formula & space group & method & result & observed \\
\hline
Ca2AlVO6 & C2/m & r2SCAN & density 4.11 g/cm³; energy above competing phases 49 meV/atom; cohesive energy 6.06 eV/atom & - \\
Li3BeAsS & P4/nmm & r2SCAN & density 2.61 g/cm³; energy above competing phases 47 meV/atom; cohesive energy 3.39 eV/atom & - \\
Ba2SnSbO6 & Fm-3m & r2SCAN & density 6.90 g/cm³; energy above competing phases 57 meV/atom; cohesive energy 5.00 eV/atom; states at Fermi level 0.08 per eV per atom & - \\
NaSbP2S6 & P21 & r²SCAN+rVV10 & density 2.92 g/cm³; energy above competing phases 8 meV/atom; cohesive energy 3.48 eV/atom & - \\
Br$_{4}$Cl$_{4}$GaI & P1, no. 1 & rev-vdW-DF2 & density 3.35 g/cm³ & - \\
Sr2BiH & P4/nmm & r2SCAN & density 5.66 g/cm³; energy above competing phases -23 meV/atom & - \\
Bi$_{3}$LaO$_{4}$S$_{2}$ & C2/m, no. 12 & r2SCAN & density 8.11 g/cm³; cohesive energy 4.45 eV/atom & - \\
Ag$_{2}$AsCuS$_{4}$ & Pc, no. 7 & r2SCAN & density 4.77 g/cm³; energy above competing phases 12 meV/atom; cohesive energy 3.23 eV/atom & - \\
CaMg(TeO3)2 & P21/c & r2SCAN & density 5.09 g/cm³; cohesive energy 4.51 eV/atom & - \\
Ga$_{2}$Ge$_{2}$Ra & I4/mmm, no. 139 & r²SCAN+rVV10 & density 6.96 g/cm³; energy above competing phases 89 meV/atom; cohesive energy 3.54 eV/atom; states at Fermi level 0.33 per eV per atom & - \\
H$_{2}$ILiSr & Cmcm, no. 63 & r2SCAN & density 3.70 g/cm³; energy above competing phases 44 meV/atom; cohesive energy 2.82 eV/atom & - \\
pyrite-type S$_{2}$Zn & - & r²SCAN+rVV10 & density 4.14 g/cm³; energy above competing phases 112 meV/atom; cohesive energy 3.15 eV/atom & - \\
HgPbS$_{2}$ & R$\bar{3}$m, no. 166 & r2SCAN & density 8.27 g/cm³ & - \\
MgN$_{2}$O$_{3}$Ta$_{2}$ & C2/m, no. 12 & r2SCAN & density 8.04 g/cm³; energy above competing phases 176 meV/atom; cohesive energy 6.67 eV/atom & - \\
Br$_{2}$Cl$_{2}$Na$_{2}$V & Cmmm, no. 65 & r²SCAN+U+rVV10 & density 3.16 g/cm³; energy above competing phases 13 meV/atom & - \\
AuBrI$_{3}$Sb & P2$_{1}$, no. 4 & r2SCAN & density 5.28 g/cm³; cohesive energy 2.16 eV/atom & - \\
Hg$_{2}$In$_{2}$Li & I4/mmm, no. 139 & r²SCAN+rVV10 & density 9.65 g/cm³; energy above competing phases 14 meV/atom; cohesive energy 1.84 eV/atom; states at Fermi level 0.36 per eV per atom & - \\
GaO$_{4}$ScZn & R3m, no. 160 & r²SCAN+rVV10 & density 5.18 g/cm³; energy above competing phases 39 meV/atom; cohesive energy 5.54 eV/atom & - \\
chalcopyrite GaLiSe$_{2}$ & - & r²SCAN+rVV10 & density 4.24 g/cm³; energy above competing phases -75 meV/atom; cohesive energy 3.56 eV/atom & GaLiSe2 (Pna21): density 4.24 g/cm³ (single crystal, calculated from X-ray cell) \\
Rb2GeF6 & P63mc & r2SCAN & density 4.05 g/cm³; energy above competing phases -63 meV/atom; cohesive energy 4.19 eV/atom & - \\
L12 Rh$_{3}$Ti & - & r2SCAN & density 10.62 g/cm³; cohesive energy 5.92 eV/atom; states at Fermi level 0.825 per eV per atom & density 10.51 g/cm³ \\
Rb4BaAs2Se & I4/mcm & r²SCAN+rVV10 & density 4.15 g/cm³; cohesive energy 2.72 eV/atom & - \\
MgHfSb & P4/nmm & r2SCAN & density 7.91 g/cm³; cohesive energy 4.06 eV/atom; states at Fermi level 0.238 per eV per atom & - \\
B$_{4}$Nb$_{3}$ & Immm, no. 71 & r2SCAN & density 7.30 g/cm³; cohesive energy 7.13 eV/atom; states at Fermi level 0.277 per eV per atom & density 7.28 g/cm³ (orthorhombic, theoretical density from lattice) \\
Cs$_{2}$S$_{2}$Se$_{3}$ & Cmc2$_{1}$, no. 36 & r2SCAN & density 4.06 g/cm³; energy above competing phases 42 meV/atom; cohesive energy 2.83 eV/atom & - \\
Zn4SbPI2 & I-4 & r²SCAN+rVV10 & density 4.99 g/cm³; energy above competing phases 29 meV/atom; cohesive energy 2.32 eV/atom & - \\
Cl$_{7}$GaNb & Immm, no. 71 & r²SCAN+D4 & density 2.68 g/cm³; energy above competing phases 7 meV/atom & - \\
SrMgGe & Pnma & r2SCAN & density 3.96 g/cm³; energy above competing phases 11 meV/atom; cohesive energy 3.09 eV/atom & - \\
Na$_{5}$Nb$_{7}$O$_{24}$Sr$_{4}$ & R3, no. 146 & r2SCAN & density 4.88 g/cm³; energy above competing phases 17 meV/atom; cohesive energy 6.06 eV/atom & - \\
LiPtSb & P63mc & r2SCAN & density 9.68 g/cm³; energy above competing phases 27 meV/atom; cohesive energy 3.91 eV/atom; states at Fermi level 0.33 per eV per atom & - \\
CuLi$_{5}$Sn$_{2}$ & I$\bar{4}$2d, no. 122 & r2SCAN & density 4.23 g/cm³; energy above competing phases 18 meV/atom; cohesive energy 2.65 eV/atom; states at Fermi level 0.30 per eV per atom & - \\
NaHS & R3m & r2SCAN & density 1.83 g/cm³; energy above competing phases -88 meV/atom; cohesive energy 2.93 eV/atom & NaHS (R-3m): density 1.79 g/cm³ (given as specific gravity) \\